DFT results

formula & symmetry & case & functional & remark & result & observed \\
\hline
CoPdNi$_{2}$(11$\bar{2}$0) surface & #187 & 7.7 Å thin film & BEEF-vdW & - & net moment 0.87 μB/atom & - \\
BaPdZnAl(11$\bar{2}$0) surface & #160 & 6.5 Å thin film & WC & - & work function 2.39 eV & - \\
Al$_{2}$BAs$_{3}$(100) surface & #44 & 11.2 Å thin film & DFT (LDA) & - & surface energy 0.88 J/m2 & - \\
Zr6FeSi2 & P31m & - & PBEsol+DMFT & - & largest lasting moment of a d shell in the paramagnet 0.284 μB; largest instantaneous moment of a d shell 1.783 μB & - \\
Ni3Au3InSn5 & P3m1 & neutral Ni vacancy (site 2 of 3), 36-atom cell, from the pure elements & DFT-PBEsol & - & defect formation energy 0.71 eV & - \\
SrMg$_{2}$PtIn(100) surface & #107 & 10.9 Å thin film & DFT (LDA) & - & work function 2.89 eV & - \\
SiGe & #187 & tin on the germanium site (site 1 of 3), on 1 of 24 sublattice sites & DFT-HSE06 & - & computed widest gap near the Fermi level 0.841 eV; computed gap between filled and empty levels 0.841 eV & Si0.5Ge0.5 (alloy, amorphous): optical gap 1.45 eV (film, hydrogenated a-Si,Ge:H, about 50 at.% Ge, glow discharge, Tauc plot) \\
rutile germania & - & tin on the germanium site, on 1 of 16 sublattice sites & PET-OMAD-S (machine-learned potential) & - & substitution energy 0.57 eV & - \\
Fe3Ir & Pmmn & (100) surface, 4.0 Å film & DFT-r2SCAN & - & density of states within about 0.2 eV of the Fermi level 0.761 states/eV per atom; spin polarisation near the Fermi level -50.43 %; largest spin moment on one atom 3.313 μB & - \\
Ti$_{6}$CSb$_{2}$(101) surface & #225 & 4.8 Å thin film & DFT-r2SCAN & - & surface energy 1.45 J/m2 & - \\
Hf$_{2}$WTiO$_{8}$ & #44 & - & PET-OMat-S (machine-learned potential) & without LO-TO splitting & top optical phonon 761 cm-1 & - \\
InAl$_{2}$B$_{2}$As$_{5}$(11$\bar{2}$0) surface & #160 & 7.6 Å thin film & DFT-HSE06 & - & electron affinity 4.09 eV & - \\
InGaO$_{3}$ & #36 & - & rev-vdW-DF2 & - & energy of formation -1.81 eV/atom & - \\
Na2NiO2 & Cmc21 & Co substituting for Ni, 1 in 6 & DFT-r2SCAN & doubtful & computed widest gap near the Fermi level 1.200 eV; computed gap between filled and empty levels 1.200 eV & - \\
VW$_{2}$Si$_{6}$ & #139 & manganese on the vanadium site, on 1 of 4 sublattice sites & HSE12 & - & density of states within about 0.4 eV of the Fermi level 0.134 states/eV per atom & - \\
BaPdO3 & P63mc & (11-20) surface, 5.7 Å film & r²SCAN+rVV10 & - & computed band gap 1.67 eV & - \\
Ba$_{5}$Ga$_{2}$Al$_{3}$Sn & #187 & thallium on the gallium site, on 1 of 6 sublattice sites & DFT-PBEsol & - & substitution energy 0.24 eV & - \\
Ge3Se4 & C2/m & (010) surface, 9.3 Å film & DFT-r2SCAN & - & surface energy 0.30 J/m2 & - \\
InAlBSb$_{3}$ & #44 & neutral antisite antimony on the aluminum sublattice, supercell of 30 atoms & DFT-HSE06 & - & density of states within about 0.4 eV of the Fermi level 0.195 states/eV per atom & - \\
CaBSi(11$\bar{2}$0) surface & #187 & 8.8 Å thin film & r²SCAN+rVV10 & doubtful & work function 3.47 eV & - \\
BaPdZnSb2 & P4/nmm & (110) surface, 7.1 Å film & PET-MAD-S 1.6 (machine-learned potential) & - & surface energy 0.64 J/m2 & - \\
W$_{3}$MoSe$_{6}$Te$_{2}$ & #8 & chlorine on the tellurium site, on 1 of 4 sublattice sites & TPSS & doubtful: it includes the strain energy of another functional's geometry & substitution energy 0.06 eV & - \\
SnC2N4 & Pn-3m & - & PET-MAD-S 1.6 (machine-learned potential) & - & highest zone-centre vibration of the computed cell 2340 cm⁻¹ & - \\
nickel polonide & #194 & - & DFT-PBEsol & - & density of states within about 0.4 eV of the Fermi level 0.630 states/eV per atom & - \\
In$_{7}$GaSe$_{8}$ & #8 & - & HSE12s+SOC & - & mean electron mass 0.13 m_e & - \\
Cs$_{2}$ReFBr$_{5}$ & #107 & neutral missing bromine atom (site 1 of 2), supercell of 36 atoms & DFT-r2SCAN & not the ground state & mean outward shift of the defect site's first shell of neighbours 0.029 Å; largest shift of a host atom 0.176 Å & - \\
Mn2Pt2Ni7 & C2/m & - & DFT-PBEsol & - & volume 11.7 Å³/atom & - \\
V$_{2}$WMoTe$_{8}$ & #25 & selenium on the tellurium site (next to 2 Mo and 1 V), on 1 of 16 sublattice sites & rVV10 & doubtful: the average over energy may be far from the value at the Fermi level itself, and can even change the other way & spin polarisation near the Fermi level -16.76 % & - \\
VAl$_{12}$(001) surface & #204 & 3.8 Å thin film & DFT-r2SCAN & - & work function 4.11 eV & - \\
AlBP$_{2}$(100) surface & #31 & 8.6 Å thin film & MACE-MPA-0 (machine-learned potential) & - & surface energy 0.44 J/m2 & - \\
B2 TiRu & Pm-3m & Nb substituting for Ru, 6.25% Nb & DFT-PBEsol & - & density of states within about 0.4 eV of the Fermi level 0.434 states/eV per atom & - \\
BaSrGe$_{2}$ & #26 & neutral missing barium atom, supercell of 32 atoms & DFT-r2SCAN & - & largest shift of a host atom 0.192 Å & - \\